DFT results

Within r²SCAN, interstitial B in Mo3Si in Pm-3n (another low site, B next to 5 Mo and 2 Si, 1.51 Å from the nearest ideal Mo site) is found to have a lowest of the three local vibrational mode energies of B (host atoms fixed) of 42 meV, an energy quantum of the second-highest of the three localised boron vibrations with the host held fixed of 59 meV and an energy of the highest of the three local vibrational modes of B in a frozen host lattice of 125 meV. The boron interstitial in V2N in P-31m (most stable site, B next to 6 V and 1 N, host N displaced off the lattice sites) was studied in r²SCAN, where its lowest of the three local vibrational mode energies of B (host atoms fixed) equals 88 meV, its energy quantum of the second-highest of the three localised boron vibrations with the host held fixed equals 88 meV and its energy of the highest of the three local vibrational modes of B in a frozen host lattice equals 88 meV.